DFT results

According to optB88-vdW//rev-vdW-DF2, Ru(Me-amd)2(CO)2 adsorbed on Al/Ru-terminated RuAl(110) (Me-amd: N,N'-dimethylacetamidinate) (remark: the same calculation in rev-vdW-DF2 missed its lab check on binding energies; some starts fell apart, so it may be short-lived) has a free energy of adsorption with harmonic vibrational contributions at 200 °C and 10 Pa of -2.08 eV, a free energy of adsorption with harmonic vibrational contributions at 300 °C and 10 Pa of -1.64 eV and a free energy of adsorption with harmonic vibrational contributions at 400 °C and 10 Pa of -1.20 eV. At the rev-vdW-DF2 level, Al(C2H5)2Cl* on Al-terminated D0₂₃ (tI16) ZrAl3(110) (remark: this method missed its lab check on binding energies; some starts fell apart, so it may be short-lived) shows a free energy of adsorption with harmonic vibrational contributions at 200 °C and 10 Pa of -0.27 eV, a free energy of adsorption with harmonic vibrational contributions at 300 °C and 10 Pa of 0.00 eV and a free energy of adsorption with harmonic vibrational contributions at 400 °C and 10 Pa of 0.28 eV. According to RPBE//rev-vdW-DF2, CF3CHCHC(CF3)O adsorbed on Al/Cu-terminated θ-CuAl2 (101) slab (remark: the same calculation in rev-vdW-DF2 missed its lab check on binding energies; the surface itself rearranges) has a free energy of adsorption with harmonic vibrational contributions at 200 °C and 10 Pa of 0.46 eV, a free energy of adsorption with harmonic vibrational contributions at 300 °C and 10 Pa of 0.76 eV and a free energy of adsorption with harmonic vibrational contributions at 400 °C and 10 Pa of 1.06 eV. At the optB88-vdW//rev-vdW-DF2 level, AlH2(iPr-amd) adsorbed on Al-terminated Ni2Al3(10-11) (iPr-amd: N,N'-diisopropylacetamidinate) (remark: the same calculation in rev-vdW-DF2 missed its lab check on binding energies) shows a free energy of adsorption with harmonic vibrational contributions at 200 °C and 10 Pa of -0.62 eV, a free energy of adsorption with harmonic vibrational contributions at 300 °C and 10 Pa of -0.28 eV and a free energy of adsorption with harmonic vibrational contributions at 400 °C and 10 Pa of 0.06 eV. According to RPBE//rev-vdW-DF2, CH3CHCH2 adsorbed on Al-terminated NiAl(100) (remark: the same calculation in rev-vdW-DF2 missed its lab check on binding energies) has a free energy of adsorption with harmonic vibrational contributions at 200 °C and 10 Pa of 0.29 eV, a free energy of adsorption with harmonic vibrational contributions at 300 °C and 10 Pa of 0.56 eV and a free energy of adsorption with harmonic vibrational contributions at 400 °C and 10 Pa of 0.82 eV. According to RPBE//rev-vdW-DF2, Cu(acac)2 adsorbed on Al/Cu-terminated η2-CuAl(001) (axes b < c < a) (acac: acetylacetonate) (remark: the same calculation in rev-vdW-DF2 missed its lab check on binding energies) has a free energy of adsorption with harmonic vibrational contributions at 200 °C and 10 Pa of -0.88 eV, a free energy of adsorption with harmonic vibrational contributions at 300 °C and 10 Pa of -0.59 eV and a free energy of adsorption with harmonic vibrational contributions at 400 °C and 10 Pa of -0.30 eV. At the rev-vdW-DF2 level, acetylacetone (Hacac) adsorbed on the Ir(100) surface (Hacac: acetylacetone (enol)) (remark: this method missed its lab check on binding energies) shows a free energy of adsorption with harmonic vibrational contributions at 200 °C and 10 Pa of -0.71 eV, a free energy of adsorption with harmonic vibrational contributions at 300 °C and 10 Pa of -0.38 eV and a free energy of adsorption with harmonic vibrational contributions at 400 °C and 10 Pa of -0.06 eV. According to RPBE//rev-vdW-DF2, the Al(CH3)2F/Pt(111) adsorption system (remark: the same calculation in rev-vdW-DF2 missed its lab check on binding energies; a bond is so stretched that an adsorbate may be little more than its pieces) has a free energy of adsorption with harmonic vibrational contributions at 200 °C and 10 Pa of 0.35 eV, a free energy of adsorption with harmonic vibrational contributions at 300 °C and 10 Pa of 0.63 eV and a free energy of adsorption with harmonic vibrational contributions at 400 °C and 10 Pa of 0.92 eV. At the r²SCAN+rVV10//rev-vdW-DF2 level, Hhfac adsorbed on Rh(100) (Hhfac: hexafluoroacetylacetone (enol)) (remark: the same calculation in rev-vdW-DF2 missed its lab check on binding energies) shows a free energy of adsorption with harmonic vibrational contributions at 200 °C and 10 Pa of -1.59 eV, a free energy of adsorption with harmonic vibrational contributions at 300 °C and 10 Pa of -1.27 eV and a free energy of adsorption with harmonic vibrational contributions at 400 °C and 10 Pa of -0.97 eV. At the RPBE//rev-vdW-DF2 level, SiH3I on the Sc/Si-terminated ScSi(010) surface (c < a < b setting) (remark: the same calculation in rev-vdW-DF2 missed its lab check on binding energies; a pose with a barely broken bond is lower; some starts fell apart, so it may be short-lived) shows a free energy of adsorption with harmonic vibrational contributions at 200 °C and 10 Pa of 0.16 eV, a free energy of adsorption with harmonic vibrational contributions at 300 °C and 10 Pa of 0.41 eV and a free energy of adsorption with harmonic vibrational contributions at 400 °C and 10 Pa of 0.65 eV.